{"compound": "Ba2ZrTiO6", "space_group": "Fm-3m", "method": "r2SCAN", "remark": "doubtful: the cell and its end members may not have kept one structure", "BaTiO3–BaZrO3 mixing energy (R3m endmembers as reference) [meV per atom]": 0.523}